monoclinic ZrO2 in P21/c, Hf on Zr's site next to interstitial H, charge -1, C1 symmetry | r²SCAN | ⟨d(H–Zr)⟩ over 2 Zr neighbors of the defect H 2.008 Å | total spin magnetic moment 0 μB
beta-Si3N4 in P63/m, vanadium (V, which isn't a vacancy) on Si's site | r2SCAN with HSE06 band edges (remark: less sure for a partly filled d or f shell; the host's gap may be too narrow; this method missed its lab check) | donor level (+/0) above E_v 1.61 eV | donor level (+/0) below E_c 4.15 eV | acceptor level (0/-) above E_v 3.04 eV | acceptor level (0/-) below E_c 2.72 eV | double acceptor level (-/2-) above E_v 5.23 eV | double acceptor level (-/2-) below E_c 0.54 eV
(10-10) face of AlN whose topmost Al atoms each carry one NH2 and whose topmost N atoms each carry one H, band of the skeletal bend at N bonded to two C and Hf (mixed with the rock of CH3 bonded to C; antisymmetric Hf-N stretch of N bonded to two C and Hf; one mode per cell) at the reacting site after the step N-H* + Hf(NEtMe)4 → N-Hf(NEtMe)3* + HNEtMe, 0.9 nm² per periodic cell | r2SCAN+rVV10 (remark: noisy force constants; the product may have lower forms) | portion of the band attributable to the stated motion 34 %
S substituting for Si at the coincidence interface of Si-terminated CoSi2(111) with two sheets of graphene, most stable site, one solute atom per 1.10 nm², matched at 3:7 surface cells, rotated by 10.9°, graphene strained by 0.1% and 0.1% | r2SCAN+rVV10 (remark: an idealized interface, with no sites tried inside the graphene) | nearest Co neighbour distance from the S solute 2.20 Å | nearest Si neighbour distance from the S solute 2.74 Å | net Bader charge of the S solute -0.60 e | Voronoi atomic volume of segregated S 18.9 Å³
breakup of the free negative ion ZnF(NH2)⁻ into Zn(NH2)⁻ and F fragments | ωB97M-V//ωB97X-D3(BJ) (remark: not checked against measurements) | reaction energy for dissociation at 0 K 4.42 eV
a-InGaZnO4 obtained at a quenching rate of 270 K ps⁻¹, In atom (bonded to 5 O; to 6 O without the defect; 2.39 Å from the defect) at an O vacancy (charge 0; the missing O was bonded to 3 In and 1 Ga; nearest metals In at 1.5 Å, In at 2.1 Å, In at 2.4 Å, Ga at 2.8 Å and In at 3.7 Å) | r²SCAN (remark: such values missed their lab check, which had only other elements; a learned potential made the glass) | ¹¹⁵In quadrupolar coupling constant C_Q -205 MHz | η_Q 0.61
gaseous SiF(NH3), name: amminefluorosilicon | ωB97M-V//ωB97X-D3(BJ) | weight of Si-centered 3p orbitals in the vertical-ionization hole orbital 91 % | weight of F-centered 2p orbitals in the vertical-ionization hole orbital 6 % | RMS radius of the vertically ionized orbital 1.7 Å
reaction chain-C6* → CCCCC* + C* on Si-terminated IrSi(011) (axes b < a < c), chain-C6: a chain of bare carbon atoms | harmonic transition-state theory on RPBE//rev-vdW-DF2 | decadic logarithm of the forward rate coefficient in s⁻¹ at 200 °C -11.0 | decadic logarithm of the forward rate coefficient in s⁻¹ at 300 °C -6.9 | decadic logarithm of the forward rate coefficient in s⁻¹ at 400 °C -4.0 | 300 °C reverse rate constant per site at unit coverages, log10(k/s⁻¹) 5.2
SiBr2Cl* → SiBrCl* + Br* on the Si-terminated Mo3Si(110) surface | r2SCAN+rVV10//rev-vdW-DF2 (remark: the same calculation in rev-vdW-DF2 missed its lab check) | reaction barrier measured from the adsorbed reactant 0.23 eV
surface reaction BH3_ads → BH2_ads + H_ads on single-crystal Ru(0001) | rev-vdW-DF2 (remark: this method missed its lab check) | reaction barrier measured from the adsorbed reactant 0.31 eV | transition-state energy referenced to the vapour-phase reactant -2.70 eV
YRh3B2 in P6/mmm, DFT-r2SCAN optimised crystal structure | HSE06 + Boltzmann transport with a constant relaxation time (remark: the same calculation in r2SCAN missed its lab check on Hall coefficients for a constant mean free path; a component's sign depends on the scattering that is assumed; so anisotropic that a polycrystal's value can lie far from the mean) | initial slope dρ_H/dB of the ordinary Hall resistivity for B ∥ a at 295 K (negative if electron-like) 2.50 ×10⁻¹⁰ m³/C | normal Hall coefficient at 295 K in a weak magnetic field parallel to c (negative for n-type conduction) 1.82 ×10⁻¹⁰ m³/C | ordinary Hall coefficient R_0 in the weak-field limit at 295 K, averaged over directions (negative for electron-like carriers) 2.27 ×10⁻¹⁰ m³/C
aluminium in Fm-3m, substitutional-interstitial Co-O pair (Co on the Al site), 108-atom host supercell | PBEsol on rescaled r2SCAN geometries (remark: not checked against measurements; takes r2SCAN's k-mesh correction, which is too large for this functional; too high if the lone guest has a lower state with a moment; may not be converged with the k-mesh; only an order of magnitude, with no vibrational entropy) | equilibrium log₁₀[c_pair/(c_1 c_2)] in dilute solution at 100 °C (c_1 and c_2 for unpaired atoms, all concentrations per host atom) 2.1 | equilibrium log₁₀[c_pair/(c_1 c_2)] in dilute solution at 400 °C (c_1 and c_2 for unpaired atoms, all concentrations per host atom) 1.8